Relaxed structures from a DFT study of the ligand transfer F* + AlCl(CH3)2 → Cl* + AlF(CH3)2, which hands Cl to a top Al atom (originally bonded to 4 F and 2 O) on amorphous AlOF

They can include metastable forms and reference structures, such as a clean host or a free molecule. Learned potentials proposed many of the starting structures, and made any amorphous part.

A slab (Al37C2ClF36H6O36), relaxed in r2SCAN+rVV10 with the first 50 atoms held:
118
Lattice="11.8 0 0 0 11.8 0 0 0 27.5" pbc="T T F"
F 10.697 7.894 6
F 9.956 0.698 6.312
F 0.081 10.541 6.388
F 7.578 2.884 6.626
F 10.168 3.12 6.922
Al 11.182 9.065 7.038
F 0.736 4.896 7.112
F 4.406 11.67 7.09
F 0.494 1.266 7.216
F 5.581 4.692 7.21
Al 8.903 1.732 7.39
Al 10.992 11.716 7.613
F 3.149 5.864 7.743
O 7.801 0.434 7.751
O 10.007 10.14 7.834
Al 11.315 3.894 7.93
F 7.989 8.231 7.868
F 2.638 10.022 7.952
Al 6.657 3.512 8.078
O 0.449 8.503 8.326
O 5.63 2.116 8.474
Al 1.987 4.706 8.517
Al 3.735 11.307 8.586
O 10.121 1.186 8.706
Al 4.669 5.369 8.722
Al 6.506 0.613 8.793
F 8.25 3.054 8.789
O 0.904 3.211 8.783
F 10.396 4.955 8.819
Al 1.187 1.349 8.881
O 0.516 11.398 8.9
O 2.969 1.115 9.017
O 3.532 3.892 8.958
O 5.281 7.063 9.12
Al 8.951 9.459 9.069
Al 6.886 7.761 9.151
Al 1.305 9.852 9.228
F 1.041 6.029 9.378
O 5.343 11.234 9.398
Al 4.187 2.355 9.492
O 6.14 4.533 9.494
Al 11.675 7.544 9.806
O 9.956 8.141 9.762
O 7.263 9.385 9.835
O 7.86 6.577 10.014
F 2.766 10.49 10.148
Al 9.255 0.782 10.188
F 3.42 5.972 10.242
F 9.342 10.8 10.253
O 7.462 0.971 10.381
F 0.789 1.45 10.622
O 0.79 8.851 10.684
Al 5.929 10.281 10.817
Al 7.003 5.26 10.9
Al 4.441 7.224 10.881
O 4.855 8.918 10.965
O 4.963 2.037 11.096
O 11.007 6.398 11.137
Al 9.284 7.097 11.111
Al 6.73 2.118 11.55
F 2.4 3.392 11.54
O 10.008 1.245 11.628
O 5.566 6.048 11.674
F 11.748 3.522 11.771
O 7.5 3.699 11.771
O 4.696 11.154 12.012
F 2.607 1.051 12.22
Al 1.071 2.17 12.177
Al 11.65 5.225 12.24
O 3.236 7.764 12.227
O 8.217 5.988 12.301
Al 0.633 9.343 12.337
Al 3.747 9.586 12.268
F 6.895 9.842 12.353
Al 4.555 1.036 12.634
O 9.329 8.167 12.593
O 11.015 10.287 12.735
O 2.106 10.221 12.793
Al 10.533 0.223 12.871
O 1.448 5.412 12.919
O 6.388 1.253 13.087
Al 2.831 4.128 13.128
O 0.403 0.852 13.232
F 10.303 4.876 13.247
F 0.717 7.872 13.242
Al 8.322 4.495 13.303
F 4.071 2.83 13.381
Al 5.435 5.981 13.416
Al 2.395 6.846 13.475
O 3.779 5.502 13.693
Al 8.167 7.283 13.696
Al 9.524 9.648 13.689
O 9.03 11.447 13.745
Al 1.884 11.717 13.699
F 1.607 2.993 13.76
F 4.648 9.326 13.849
F 6.519 4.71 13.943
O 6.333 7.417 13.858
Al 6.431 9.234 13.996
F 3.513 0.399 14.213
Al 7.511 0.509 14.303
Cl 8.928 2.722 14.4
O 8.111 8.906 14.546
F 6.426 10.877 14.614
F 8.583 5.897 14.695
F 2.488 7.446 15.024
F 10.667 9.476 15.108
F 1.24 11.021 15.185
F 7.418 0.927 15.906
H 10.797 1.004 15.915
Al 11.675 10.407 16.303
C 10.724 0.249 16.704
H 9.657 0.111 16.9
H 1.256 8.368 16.919
C 0.701 9.124 17.478
H 11.15 0.715 17.599
H 11.762 8.605 18.096
H 1.405 9.604 18.164

A slab (Al37C2ClF36H6O36), relaxed in r2SCAN+rVV10 with the first 50 atoms held:
118
Lattice="11.8 0 0 0 11.8 0 0 0 27.5" pbc="T T F"
F 10.697 7.894 6
F 9.956 0.698 6.312
F 0.081 10.541 6.388
F 7.578 2.884 6.626
F 10.168 3.12 6.922
Al 11.182 9.065 7.038
F 0.736 4.896 7.112
F 4.406 11.67 7.09
F 0.494 1.266 7.216
F 5.581 4.692 7.21
Al 8.903 1.732 7.39
Al 10.992 11.716 7.613
F 3.149 5.864 7.743
O 7.801 0.434 7.751
O 10.007 10.14 7.834
Al 11.315 3.894 7.93
F 7.989 8.231 7.868
F 2.638 10.022 7.952
Al 6.657 3.512 8.078
O 0.449 8.503 8.326
O 5.63 2.116 8.474
Al 1.987 4.706 8.517
Al 3.735 11.307 8.586
O 10.121 1.186 8.706
Al 4.669 5.369 8.722
Al 6.506 0.613 8.793
F 8.25 3.054 8.789
O 0.904 3.211 8.783
F 10.396 4.955 8.819
Al 1.187 1.349 8.881
O 0.516 11.398 8.9
O 2.969 1.115 9.017
O 3.532 3.892 8.958
O 5.281 7.063 9.12
Al 8.951 9.459 9.069
Al 6.886 7.761 9.151
Al 1.305 9.852 9.228
F 1.041 6.029 9.378
O 5.343 11.234 9.398
Al 4.187 2.355 9.492
O 6.14 4.533 9.494
Al 11.675 7.544 9.806
O 9.956 8.141 9.762
O 7.263 9.385 9.835
O 7.86 6.577 10.014
F 2.766 10.49 10.148
Al 9.255 0.782 10.188
F 3.42 5.972 10.242
F 9.342 10.8 10.253
O 7.462 0.971 10.381
F 0.784 1.464 10.584
O 0.724 8.906 10.714
Al 5.914 10.274 10.807
Al 6.996 5.255 10.904
Al 4.432 7.225 10.88
Al 9.275 7.057 11.05
O 4.841 8.915 10.951
O 4.971 2.043 11.076
O 10.999 6.397 11.134
Al 6.729 2.117 11.546
F 2.39 3.427 11.506
O 10.026 1.182 11.663
F 11.738 3.541 11.724
O 5.569 6.063 11.681
O 7.491 3.695 11.77
O 4.698 11.142 11.996
F 2.673 1.079 12.145
Al 1.075 2.196 12.115
Al 11.642 5.224 12.236
O 3.2 7.775 12.196
Al 3.717 9.588 12.247
O 8.226 5.964 12.293
O 9.181 8.199 12.423
Al 0.573 9.386 12.394
F 6.867 9.799 12.362
Al 4.548 1.043 12.593
O 2.085 10.235 12.833
O 1.436 5.429 12.911
O 10.937 10.257 12.962
Al 10.509 0.309 13.084
O 0.481 0.842 13.089
O 6.329 1.28 13.086
Al 2.819 4.155 13.111
F 0.684 7.878 13.239
F 4.068 2.896 13.344
Al 8.314 4.485 13.304
F 10.309 4.862 13.251
Al 9.228 9.741 13.3
Al 5.423 5.981 13.424
Al 2.373 6.872 13.467
O 8.765 11.442 13.474
Al 1.949 -0.001 13.64
F 1.599 3.002 13.717
O 3.76 5.535 13.686
Al 8.158 7.279 13.653
F 4.616 9.289 13.825
F 6.516 4.721 13.948
O 6.334 7.407 13.886
Al 6.391 9.21 14.017
F 3.602 0.453 14.139
Al 7.405 0.475 14.267
Cl 8.867 2.754 14.444
O 8.141 8.927 14.478
F 6.331 10.843 14.637
F 8.603 5.937 14.682
F 10.654 0.44 14.927
F 2.475 7.486 15.008
F 1.384 11.459 15.264
F 7.48 0.84 15.881
H 0.168 2.816 16.175
Al 11.776 0.276 16.303
H 11.125 9.641 16.71
C 0.512 2.051 16.876
H 1.599 2.151 16.957
C 11.191 10.542 17.328
H 10.199 10.707 17.758
H 0.101 2.311 17.854
H 0.063 10.305 18.156
